Crystal, Symmetry, Theory, Result
Nb5 Ta8, P-1, r2SCAN meta-GGA, avg. Bader charge (Ta) -0.06 e; avg. Bader charge (Nb) 0.09 e
Fe1 Pu1 Ru1 U1, F-43m, r2SCAN meta-GGA, 6d orbital population per U atom (occupied states) 3.0; mean energy of the filled uranium 6d states measured from the Fermi level -2.61 eV; 5f orbital population per U atom (occupied states) 2.9; mean energy of the filled uranium 5f states measured from the Fermi level -1.33 eV; 6d orbital population per Pu atom (occupied states) 2.8; mean energy of the filled plutonium 6d states measured from the Fermi level -2.51 eV
CrCoP2, Pmc21, r2SCAN meta-GGA, d ln M/d ln V 2.51; bulk modulus (K) 159 GPa
Au2 Ba8 Ga1 Rh1, Cmmm, r2SCAN meta-GGA, interband part of Im ε(ω) at a photon energy of 3 eV 4.0; interband part of Im ε(ω) at a photon energy of 5 eV 3.6
Cl4 Na1 Sc1, C2/c, r2SCAN+rVV10 shifted to the HSE06 gap, principal index of refraction at λ = 589 nm with vibration direction 58° from c 1.75; refractive index along the b axis at 589 nm 1.78; refractive index n at 25° from [100] (λ = 589 nm) 1.79
Mn2 O8 Pb1 Sn1, Cmmm, r2SCAN+U, total magnetic moment per atom 0.00 μ_B/atom
Fr1 Te8 V5, C2/m, r2SCAN+rVV10, total magnetic moment per atom 0.72 μ_B/atom
Ge6 Mn6 Y1, Immm, r2SCAN meta-GGA, avg. Bader charge (Y) 1.62 e; avg. Bader charge (Mn) 0.26 e; avg. Bader charge (Ge) -0.53 e
SrCu3Sb2, C2/m, r2SCAN meta-GGA, "lightness (L*) 73; a* 0.00; b* value 0.00; CIE 1976 a,b chroma 0.00"
Au4 In1 Y2 Zn1, P4/mmm, r2SCAN meta-GGA, avg. Bader charge (Y) 1.79 e; avg. Bader charge (Au) -1.07 e; avg. Bader charge (Zn) 0.34 e; avg. Bader charge (In) 0.36 e
Bi1 Ce6 S12, R-3, r2SCAN+rVV10, nearest-neighbour bond length d(Bi–S) 2.72 Å; nearest-neighbour bond length d(Ce–S) 2.77 Å
Na2 Pa1 S4 Sr1, I-4m2, r2SCAN+rVV10, principal component of the electric field gradient at the strontium site 2.47 ×10²¹ V/m²; η of the EFG at Sr 0.00; Sr quadrupolar coupling constant CQ (absolute value) 18.2 MHz; maximum strontium nuclear quadrupole resonance (NQR) frequency 3.04 MHz
Ba3 Ga1 Mg1, Cmcm, r2SCAN+rVV10, average volume of barium atoms by Bader partitioning 39.2 Å^3; average volume of magnesium atoms by Bader partitioning 41.9 Å^3; average volume of gallium atoms by Bader partitioning 48.3 Å^3
C1 Co1 Sc2 Zn1, P4/mmm, r2SCAN meta-GGA, enthalpy of formation -0.43 eV/atom
Nb6InSb, Pm-3, r2SCAN meta-GGA, calculated Eg 0.00 eV
Ba2Mg2GeSi, P-6m2, HSE06 hybrid DFT, calculated Eg^dir 0.35 eV; calculated band gap with SOC 0.22 eV; calculated spin-orbit-corrected direct band-gap energy 0.30 eV